chlorine–oxygen-vacancy complex in the vicinity of the Si(001)–HfO$_{2}$ interface, a-HfO$_{2}$, 0.3 Å from interface 1 = upper Si(001) surface in contact with HfO$_{2}$ / HSE06 (remark: one site in one model; the defect moves or rebonds away from this site; a nearby site is lower; includes a wider rearrangement of the stack; not checked against measurements) / passivation reaction energy (negative if exothermic) exchanging atoms with Cl2 molecules (Fermi level at mid-gap of Si) -2.46 eV / passivation reaction energy (negative if exothermic) from HCl, releasing 1/2 H2 (Fermi level at mid-gap of Si) -1.48 eV
Si dangling bond (backed by two O and one Si) with added Cl near the interface of SiO2 on Si(111), in the amorphous SiO$_{2}$, 1.4 Å away from interface 1 / r2SCAN (remark: one site in one model; the site was built around H, so may be tight; a lower structure may be missing; not checked against measurements) / passivation reaction energy (negative if exothermic) exchanging atoms with Cl2 molecules (Fermi level at mid-gap of Si) -3.42 eV / passivation reaction energy (negative if exothermic) from HCl, releasing 1/2 H2 (Fermi level at mid-gap of Si) -2.45 eV